First-principles data

Mg4Au3Cu (R-3m), (11-20) surface, film thickness 11.4 Å
functional: HSE06 hybrid DFT
near-Fermi-level density of states (DOS, window half-width ≈ 0.2 eV): 0.285 states/eV per atom

Au4CuGa2 (Pbam), (110) surface, 10.9 Å film
functional: r2SCAN meta-GGA
near-Fermi-level density of states (DOS, window half-width ≈ 0.2 eV): 0.290 states/eV per atom

Cu6Zn (R-3), (10-11) surface, film thickness 8.5 Å
functional: vdW-DF3-opt2
near-Fermi-level density of states (DOS, window half-width ≈ 0.2 eV): 0.344 states/eV per atom

CaMgAu2 (R-3m), (11-20) surface, 7.0 Å film
functional: HSEsol
near-Fermi-level density of states (DOS, window half-width ≈ 0.2 eV): 0.328 states/eV per atom

Au2In3, (0001) film, about 13 Å thick, with Pd for the outermost In
functional: r2SCAN meta-GGA
near-Fermi-level density of states (DOS, window half-width ≈ 0.2 eV): 0.336 states/eV per atom

SrCa5Mg4 (P4/mmm)
functional: r2SCAN+SOC
near-Fermi-level density of states (DOS, window half-width ≈ 0.2 eV): 0.934 states/eV per atom

BaSrPdAl (R3m), (11-20) surface, film thickness 4.4 Å
functional: r2SCAN meta-GGA
remark: doubtful
near-Fermi-level density of states (DOS, window half-width ≈ 0.2 eV): 0.777 states/eV per atom

NiSeS (R-3m), nanosheet, number of layers: 2
functional: DFT-LDA
near-Fermi-level density of states (DOS, window half-width ≈ 0.2 eV): 0.484 states/eV per atom

Hf2Ru (P4/mmm), (101) surface, film thickness 12.3 Å
functional: HSE06 hybrid DFT
near-Fermi-level density of states (DOS, window half-width ≈ 0.2 eV): 0.548 states/eV per atom

TiNb3C2As2 (P3m1), (11-20) surface, 6.5 Å film
functional: GGA-PBEsol
near-Fermi-level density of states (DOS, window half-width ≈ 0.2 eV): 0.543 states/eV per atom

ScAu2AgGa2 (P-3m1), (11-20) surface, 6.7 Å film
functional: r2SCAN+SOC
near-Fermi-level density of states (DOS, window half-width ≈ 0.2 eV): 0.523 states/eV per atom

Sc5Sb4S (I4/mmm)
functional: r2SCAN+D3(BJ)-ATM
near-Fermi-level density of states (DOS, window half-width ≈ 0.2 eV): 0.258 states/eV per atom

V2Pt3 (I4/mmm), (110) surface, film thickness 3.8 Å
functional: r2SCAN meta-GGA
remark: doubtful
near-Fermi-level density of states (DOS, window half-width ≈ 0.2 eV): 1.286 states/eV per atom

Zr3CoNi2Al3 (P-62m), (10-10) surface, 5.9 Å film
functional: HSE06 hybrid DFT
near-Fermi-level density of states (DOS, window half-width ≈ 0.2 eV): 0.569 states/eV per atom

Ru4CuAl5, (110) film, about 9 Å thick ({310} on the underlying cubic axes), with Ni for the outermost Ru
functional: DFT-LDA
near-Fermi-level density of states (DOS, window half-width ≈ 0.2 eV): 0.524 states/eV per atom

W5Mo3 (P4/mmm), (110) surface, 8.9 Å film
functional: HSE12s
remark: doubtful
near-Fermi-level density of states (DOS, window half-width ≈ 0.2 eV): 0.657 states/eV per atom

TaSn2 (P6422)
functional: HSEsol+SOC
near-Fermi-level density of states (DOS, window half-width ≈ 0.2 eV): 0.401 states/eV per atom

Nb2Rh3Zn (P4/mmm)
functional: r2SCAN meta-GGA
near-Fermi-level density of states (DOS, window half-width ≈ 0.2 eV): 0.769 states/eV per atom

Fe8N (I4/mmm)
functional: r2SCAN meta-GGA
near-Fermi-level density of states (DOS, window half-width ≈ 0.2 eV): 0.407 states/eV per atom
near-E_F spin polarization: -35.59 %
highest spin magnetic moment among all atomic sites: 3.003 Bohr magnetons
experiment: ordered moment 2.8 μB (α'', powder, for Fe, 298 K, average over Fe sites, approximate, neutron diffraction)

MgScCuZn (F-43m), (110) surface, film thickness 4.5 Å
functional: GGA-PBEsol
near-Fermi-level density of states (DOS, window half-width ≈ 0.2 eV): 0.716 states/eV per atom

V5Se4 (I4/m), (110) surface, film thickness 13.0 Å
functional: GGA-PBEsol
near-Fermi-level density of states (DOS, window half-width ≈ 0.2 eV): 0.890 states/eV per atom

Sr3PdSn3Bi2, film with its surfaces parallel to the (10-10) planes, thickness: approx. 14 Å, indexing: ordered cell
functional: GGA-PBEsol
near-Fermi-level density of states (DOS, window half-width ≈ 0.2 eV): 0.353 states/eV per atom

Fe8Pt (I4/mmm)
functional: GGA-PBEsol
near-Fermi-level density of states (DOS, window half-width ≈ 0.2 eV): 0.883 states/eV per atom
near-E_F spin polarization: 12.32 %
G_H: 86.49 GPa
aggregate Young's modulus Y (VRH): 224.2 GPa
elastic stiffness constant C11: 254.7 GPa
elastic stiffness constant C12: 147.1 GPa

PdCu2Al (F-43m), (110) surface, film thickness 6.3 Å
functional: r2SCAN meta-GGA
remark: doubtful
near-Fermi-level density of states (DOS, window half-width ≈ 0.2 eV): 0.425 states/eV per atom

BiTeSe4 (P-1), sheet, 3 layers
functional: r2SCAN+D3(BJ)
near-Fermi-level density of states (DOS, window half-width ≈ 0.2 eV): 0.536 states/eV per atom

Sc3Pd2Ni (P-3m1), (10-10) surface, film thickness 11.8 Å
functional: HSE06 hybrid DFT
near-Fermi-level density of states (DOS, window half-width ≈ 0.2 eV): 0.544 states/eV per atom

Ta3Ge2 (P4/mbm)
functional: HSE03
near-Fermi-level density of states (DOS, window half-width ≈ 0.2 eV): 0.454 states/eV per atom

Ni3AgSn2Sb (Cm)
functional: HSE06 hybrid DFT
near-Fermi-level density of states (DOS, window half-width ≈ 0.2 eV): 0.304 states/eV per atom

Pd6Au5In (Immm), (001) surface, film thickness 12.5 Å
functional: r2SCAN+SOC
near-Fermi-level density of states (DOS, window half-width ≈ 0.2 eV): 0.392 states/eV per atom

MnFeAs (F-43m)
functional: PBEsol+SOC
near-Fermi-level density of states (DOS, window half-width ≈ 0.2 eV): 0.883 states/eV per atom
highest spin magnetic moment among all atomic sites: 2.402 Bohr magnetons
maximum magnitude of the site-projected orbital moment: 0.012 Bohr magnetons
experiment: MnFeAs (P4/nmm): ordered moment 3.6 μB (for Mn, neutron diffraction)

AgSn4Sb5 (I4/mmm), (100) surface, film thickness 8.5 Å
functional: SOGGA
near-Fermi-level density of states (DOS, window half-width ≈ 0.2 eV): 0.296 states/eV per atom

NbNiSn (F-43m)
functional: optB86b-vdW
near-Fermi-level density of states (DOS, window half-width ≈ 0.2 eV): 1.302 states/eV per atom
average band velocity magnitude at E_F: 2.190 10⁵ m/s